{"compound": "trigonal As₃B₃BiGa", "space_group": "No. 156", "method": "PBEsol", "elastic constant C44 [GPa]": 60.02, "Poisson's ratio (Hill average)": 0.211, "longitudinal speed of sound in a polycrystal [km/s]": 5.431, "transverse speed of sound in a polycrystal [km/s]": 3.286, "elastic Debye temperature [K]": 418.2}
{"compound": "Zr2AgIn", "space_group": "Pmm2", "method": "PBEsol", "phonon-limited resistivity at 300 K [μΩ cm]": 45.5}
{"compound": "rhombohedral CuIn₄SSb₄", "space_group": "No. 160", "system": "in the unit cell of CdIn₄Sb₄S", "method": "PBEsol", "density of states within about 0.2 eV of the Fermi level [states/eV per atom]": 0.526}
{"compound": "orthorhombic AgSn₅", "space_group": "No. 65", "method": "PBEsol", "energy of formation [eV/atom]": 0.03}
{"compound": "monoclinic AgO₂Sb", "space_group": "No. 15", "system": "in the unit cell of NaSbO₂", "method": "PBEsol", "remark": "doubtful", "mean electronic relative permittivity": 7.345, "long-wavelength refractive index (mean over directions)": 2.710}
{"compound": "tetragonal BCaCsN₂", "space_group": "No. 119", "method": "r2SCAN", "hole mass (harmonic mean over directions) [m_e]": 1.599}
{"compound": "orthorhombic SSe₂Sn₄Te", "space_group": "No. 25", "method": "r2SCAN", "volume [Å³/atom]": 28.5}
{"compound": "AlScGe2O7", "space_group": "C2", "method": "TASK", "hole mass (harmonic mean over directions) [m_e]": 3.730}